Computed values

Calculations on tetragonal BaSe3 [No. 127] with DFT (PBEsol) (remark: without LO-TO splitting) yield a highest Γ-point phonon frequency of 189 cm⁻¹. With EAM (force field), we obtain for tetragonal AlCuCoW [No. 99] (remark: doubtful: it relaxed to a cell whose proportions differ from the given one's by over 8%; without LO-TO splitting) a highest Γ-point phonon frequency of 286 cm⁻¹. Calculations on orthorhombic ZnAg2GeS2Te2 [No. 42] with DFT (PBEsol) yield a B_0 of 57 GPa. With PET-OMat-S (machine-learned potential), we obtain for rhombohedral Zn7S3SeTe3 [No. 160] a polycrystalline shear modulus in the Voigt-Reuss-Hill approximation of 25.39 GPa, a Hill-averaged Young's modulus of 65.54 GPa, an elastic constant C11 of 90.49 GPa, an elastic constant C12 of 33.60 GPa, an elastic constant C13 of 29.75 GPa and an elastic constant C33 of 102.8 GPa. Calculations on trigonal VNb3P4 [No. 156] with r2SCAN meta-GGA yield a softest optical mode frequency at q = 0 (negative if unstable) of 117.0 cm⁻¹. With N12-SX, we obtain for triclinic Zn6S2Te3Se [No. 1] (remark: doubtful: it includes the strain energy of another functional's geometry) an energy relative to the composition-weighted average of Zn3SSe2 and Zn3STe2 in their Cc forms of 8.420 meV atom⁻¹. Calculations on Fe5Li [P4/mmm] with PET-OMat-S (machine-learned potential) yield a V/N of 12 Å3/atom. Calculations on monoclinic CrLi2OBr5 [No. 8] with PBEsol+U yield a magnetic moment of 0.1 μ_B/atom. Calculations on orthorhombic VInO4 [No. 63] with r2SCAN+D3(BJ)-ATM yield a formation enthalpy of -2.3 eV/atom. Calculations on tetragonal GaNa4Br5 [No. 87] with HSE06 hybrid DFT yield a crystallographic density D_x of 3.325 g/cm³, an average nearest-neighbor distance of 2.981 Å, a unit-cell parameter a of 9.602 Å, a c lattice constant of 6.080 Å and an avg. NN distance at the Na site (6 neighbors) of 3.022 Å. With SevenNet-l3i5 (machine-learned potential), we obtain for tetragonal Bi2Hf [No. 129] a softest optical mode frequency at q = 0 (negative if unstable) of 35.00 cm⁻¹. Calculations on rhombohedral Al4InP3As2 [No. 160] (under 1.5 GPa pressure) with SevenNet-0 (machine-learned potential) (remark: without LO-TO splitting) yield a highest Γ-point phonon frequency of 415 cm⁻¹. With PBEsol+DMFT, we obtain for trigonal PtCo2Mn9 [No. 164] a calculated band gap E_g of 0.0 eV. Calculations on Al4PAs3 [R3m] (at 6 GPa) with LMBJ yield a calculated lowest direct bandgap of 2.833 eV. Calculations on cubic Mn7Pd [No. 225] with LDA+SOC yield a mean density of states in a window of roughly ±0.2 eV centred on E_F of 2.454 states/eV per atom, a largest on-site spin moment of 2.902 μ_B and a magnitude of the largest atomic orbital magnetic moment of 0.021 μ_B. With DD-RSH-CAM, we obtain for orthorhombic GeFBr [No. 31] a calculated band gap E_g of 4.6 eV.